hydroxylated α-Al2O3(1-102), with 4.1 terminal OH and 4.1 bridging OH per nm², after adsorbing 4.9 HCl per nm², reaction HCl(g) → HCl(surface, split or whole), 1.22 nm² surface cell by RPBE//r2SCAN+rVV10 (remark: not checked against measurements; the starting surface has a lower form) => mean ΔE$_{rxn}$ from zero up to this coverage -0.93 eV, average reaction energy from 3.3 per nm² to this coverage -0.31 eV
GaN(0001) with 7.6 × 10¹⁴ HF/cm² adsorbed on an initial termination of 75% Ga–NH$_{2}$ and 25% Ga–NH$_{3}$, reaction HF(g) → HF(surface, split or whole), 1.05 nm² surface cell by (RPA+rSE)@PBEsol//r2SCAN+rVV10 (remark: not checked against measurements; the polar slab has an unscreened field) => mean ΔE$_{rxn}$ from zero up to this coverage -1.39 eV
initially bare Al(100), after adsorbing 12.6 S per nm², reaction S(g) → S(surface), 1.27 nm² cell by r2SCAN+rVV10 (remark: this method missed its lab check; a rebuilt layer, which a real surface needn't reach) => mean ΔE$_{rxn}$ from zero up to this coverage -5.09 eV
rearranged form of bare β-Si3N4(0001), after adsorbing 2.7 HF per nm², reaction HF(g) → HF(surface, split or whole), 1.50 nm² cell by (RPA+rSE)@PBEsol//r2SCAN+rVV10 (remark: not checked against measurements; a rebuilt layer, which a real surface needn't reach; its edge-sharing tetrahedra may be unusually reactive) => mean ΔE$_{rxn}$ from zero up to this coverage -3.97 eV
ruthenium (10$\bar{1}$0) surface, bare before adsorption, with 1.1 × 10¹⁴ I atoms/cm² adsorbed, reaction HI(g) → I(surface) + 1/2 H2(g), 0.92 nm² surface cell by RPBE//r2SCAN+rVV10 (remark: r2SCAN+rVV10 missed its lab check; r2SCAN+rVV10's magnetism here may be an artefact) => mean ΔE$_{rxn}$ from zero up to this coverage -1.87 eV
diamond(111), with one H on each top C atom, after adsorbing 9.1 O per nm², reaction 1/2 O2(g) → O(surface), 0.88 nm² surface cell by HSE06//r2SCAN+rVV10 (remark: r2SCAN+rVV10 missed its lab check on metals) => mean ΔE$_{rxn}$ from zero up to this coverage -1.72 eV, average reaction energy from 2.3 per nm² to this coverage -1.76 eV
hydroxylated bixbyite Y$_{2}$O$_{3}$(111) (3.1 bridging OH nm⁻²) after exchange of 3.1 OH nm⁻² for Br, reaction OH(surface) + 1/2 Br2(g) → Br(surface) + 1/2 O2(g) + 1/2 H2(g), 1.94 nm² surface cell by HSE06//r2SCAN+rVV10 (remark: not checked against measurements) => mean ΔE$_{rxn}$ from zero up to this coverage 1.33 eV
NbN(100), starting from the clean surface, with 5.2 N per nm² each exchanged for 3 F, reaction N(surface) + 3 HF(g) → 3 F(surface) + NH3(g), 0.78 nm² surface cell by rev-vdW-DF2//r2SCAN+rVV10 (remark: not checked against measurements; a rebuilt layer, which a real surface needn't reach; the slab may be too thin) => mean ΔE$_{rxn}$ from zero up to this coverage -2.63 eV, average reaction energy from 2.6 per nm² to this coverage -2.11 eV
α-quartz SiO$_{2}$(0001) slab with 9.7 F per nm², in which 2.1 O per nm² had each been exchanged for 2 F, reaction O(surface) + 2 HF(g) → 2 F(surface) + H2O(g), 1.44 nm² surface cell by rev-vdW-DF2//r2SCAN+rVV10 (remark: not checked against measurements) => mean ΔE$_{rxn}$ from zero up to this coverage -0.69 eV, average reaction energy from 1.4 per nm² to this coverage -0.73 eV
initially bare Si-Co-Si-trilayer-terminated CoSi$_{2}$(111) after adsorption of 8.2 O per nm², reaction 1/2 O2(g) → O(surface), 1.10 nm² surface cell by rev-vdW-DF2//r2SCAN+rVV10 (remark: not checked against measurements; a rebuilt layer, which a real surface needn't reach) => mean ΔE$_{rxn}$ from zero up to this coverage -3.66 eV, average reaction energy from 3.6 per nm² to this coverage -3.79 eV
4H-SiC(0001)–H (one H per topmost Si) after I substitution at 6.1 sites per nm², reaction H(surface) + HI(g) → I(surface) + H2(g), 0.98 nm² surface cell by (RPA+rSE)@PBEsol//r2SCAN+rVV10 (remark: r2SCAN+rVV10 missed its lab check on metals; on the hexagonally stacked one of this polytype's two terraces) => mean ΔE$_{rxn}$ from zero up to this coverage -0.52 eV
W(110) precovered with 0.5 ML O in threefold hollow sites (2×1), with 3.5 Cl/nm² then adsorbed, reaction HCl(g) → Cl(surface) + 1/2 H2(g), 1.13 nm² surface cell by r2SCAN+rVV10 (remark: this method missed its lab check) => mean ΔE$_{rxn}$ from zero up to this coverage -1.69 eV
hydroxylated MgO(111), with 13.1 bridging OH per nm², after replacing 6.6 OH per nm² by Br, reaction OH(surface) + 1/2 Br2(g) → Br(surface) + 1/2 O2(g) + 1/2 H2(g), 0.92 nm² cell by RPBE//r2SCAN+rVV10 (remark: not checked against measurements; a rebuilt layer, which a real surface needn't reach) => mean ΔE$_{rxn}$ from zero up to this coverage 2.08 eV
(2×1) Ge(100) with H on every dimer atom, one each, after 4.7 nm⁻² of the H is displaced by Cl, reaction H(surface) + 1/2 Cl2(g) → Cl(surface) + 1/2 H2(g), 1.28 nm² surface cell by RPBE//r2SCAN+rVV10 (remark: r2SCAN+rVV10 missed its lab check on metals) => mean ΔE$_{rxn}$ from zero up to this coverage -1.38 eV
restructured hydroxylated hexagonal La$_{2}$O$_{3}$(0001) carrying OH, following ligand exchange of 2.5 OH nm⁻² for Cl, reaction OH(surface) + 1/2 Cl2(g) → Cl(surface) + 1/2 O2(g) + 1/2 H2(g), 1.20 nm² surface cell by RPBE//r2SCAN+rVV10 (remark: not checked against measurements; a rebuilt layer, which a real surface needn't reach) => mean ΔE$_{rxn}$ from zero up to this coverage 0.41 eV
initially bare Rh(100), after adsorbing 0.9 Cl per nm², reaction Cl(g) → Cl(surface), 1.15 nm² cell by r2SCAN+rVV10 (remark: this method missed its lab check; its electronic state is in doubt) => mean ΔE$_{rxn}$ from zero up to this coverage -4.06 eV